Al3MgB8 (space group #69) | PET-OMat-S (machine-learned potential) | modulus of rigidity (Hill average): 118.9 GPa | Young's modulus (Voigt–Reuss–Hill average): 293.0 GPa | maximum zone-centre vibrational frequency of the computational cell: 928.6 cm-1 | total energy with respect to the Pmmm-ordered phase: 2.642 meV/atom
LaCuNCl (space group R3m), at 3 GPa | PET-MAD-S 1.6 (machine-learned potential) | average volume per atom: 22 Å3/atom
TaSTe (space group #160) | PBE+D3(BJ) | crystal density: 8.624 g/cm³ | ⟨dNN⟩: 2.574 angstrom | a-axis length: 3.464 angstrom | cell parameter along the c axis: 18.93 angstrom | ⟨d⟩ from the Ta site to its 6 NNs: 2.629 angstrom
KBiHf2O6 (space group Pmm2) | HSE06@PBE | theoretical energy gap: 4.9 eV
CdZnSeTe (space group R3m), -2.4% biaxial strain in the (10-10) plane | PBE | lowest zone-center optical phonon frequency (negative if imaginary): 58.21 cm-1
Zn3CdTe4 (space group #156), +1.2% (0001) biaxial strain | PBEsol | a-axis length: 4.401 angstrom | cell parameter along the c axis: 14.29 angstrom | crystal density: 5.675 g/cm³ | ⟨dNN⟩: 2.658 angstrom | d_min(Zn–first shell): 2.631 angstrom | maximum distance from Zn to its first-shell neighbors: 2.673 angstrom
AlInO3 (space group #155) | PBE | electron effective mass m*: 0.27 m₀
GeBiSbS4 (space group #119) | PBEsol | average volume per atom: 23 Å3/atom
TaSiC2 (space group #186), +1.2% (0001) biaxial strain | PBEsol | a-axis length: 3.244 angstrom | cell parameter along the c axis: 10.88 angstrom | crystal density: 7.807 g/cm³ | ⟨dNN⟩: 1.968 angstrom | d_min(Si–first shell): 1.936 angstrom | maximum distance from Si to its first-shell neighbors: 1.954 angstrom
Zn5Se4Te (space group #119) | AM05 | orientationally averaged effective hole mass (harmonic average): 0.248 m₀
NbGaC2 (space group #186), +3% (11-20) biaxial strain | HSE06@PBE | theoretical energy gap: 1.0 eV
InScY2N4 (space group #160) | PBEsol (remark: without LO-TO splitting) | highest optical phonon frequency at Γ: 586 cm-1
Al10NbW (space group #149) | PET-OMat-S (machine-learned potential) | average volume per atom: 16 Å3/atom
cubic cesium hexafluoroaluminate, uniaxial [111] strain of +2% | RPBE | E(ε) − E(0): 0.097 meV/atom | tension-positive uniaxial stress: 0.026 GPa
VTa3O10 (space group #6) | vdW-DF-cx | orientationally averaged effective hole mass (harmonic average): 2.481 m₀
Sm2YCdZn4 (space group R-3m), -3% uniaxial strain along [0001], other dimensions held | LDA | average DOS within approximately ±0.2 eV of the Fermi level: 2.357 states/eV per atom | spin polarisation near the Fermi level: 76.86 % | maximum local spin moment: 5.442 μB | E(ε) − E(0): 7.437 meV/atom | tension-positive uniaxial stress: -4.176 GPa
TiGeSi2N4O2 (space group #1) | PBEsol | maximum distance from O to its first-shell neighbors: 1.797 angstrom
Al8C3Si3 (space group Cm), +2% biaxial strain in the (001) plane | RPBE | average DOS within approximately ±0.4 eV of the Fermi level: 0.187 states/eV per atom
Co2CS (space group Pmn21) | PET-OMat-S (machine-learned potential) | bulk elastic modulus: 163 GPa
FeMnTi2 (space group #123), +1.5% (001) biaxial strain | PBE | strain along the (001) plane normal: -0.828 %
3R-gallium selenide | r²SCAN+D4 | lowest zone-center optical phonon frequency (negative if imaginary): 59.43 cm-1
Ti2Ta2Ru5Ni (space group P4mm) | PET-OMat-S (machine-learned potential) | average volume per atom: 15 Å3/atom
K4Sb2O5 (space group #38), uniaxial [001] strain of -3.6% | PET-OMat-S (machine-learned potential) | E(ε) − E(0): 2.860 meV/atom | tension-positive uniaxial stress: -1.398 GPa
AgCu3O2 (space group Cmce), +2% uniaxial strain along [100] | PBEsol0 | theoretical direct band gap: 2.606 eV
Zn5SSe4 (space group #160), -0.5% (0001) biaxial strain | WC | orientationally averaged effective hole mass (harmonic average): 0.269 m₀ | E(ε) − E(0): 0.392 meV/atom | average in-plane stress (σxx + σyy)/2 (tensile > 0): -0.646 GPa
In6PAs2Sb3 (space group #8), (100) in-plane biaxial strain of +1%, no out-of-plane cell relaxation | r2SCAN | average DOS within approximately ±0.4 eV of the Fermi level: 0.405 states/eV per atom | E(ε) − E(0): 1.863 meV/atom | average in-plane stress (σxx + σyy)/2 (tensile > 0): 1.161 GPa
rock-salt AgBr (space group Fm-3m), -0.5% biaxial strain in the (111) plane | r2SCAN | E(ε) − E(0): 0.159 meV/atom | average in-plane stress (σxx + σyy)/2 (tensile > 0): -0.194 GPa
Sb2NAs (space group #115) | PBE | average DOS within approximately ±0.2 eV of the Fermi level: 0.263 states/eV per atom | avg. Fermi velocity vF: 4.482 10⁵ m/s
NbMo2S3Se3 (space group P3m1) | r²SCAN+D3(BJ) | average DOS within approximately ±0.2 eV of the Fermi level: 0.280 states/eV per atom
cubic BaTiO3 (space group Pm-3m), +5.4% shear strain between [001] and [110] | MS2 (remark: doubtful) | orientationally averaged effective hole mass (harmonic average): 1.236 m₀
In2Te2S, atomically thin sheet | PBE | average DOS within approximately ±0.2 eV of the Fermi level: 0.368 states/eV per atom
ZnHgS2 (space group #186) | PBEsol (remark: without LO-TO splitting) | highest optical phonon frequency at Γ: 330 cm-1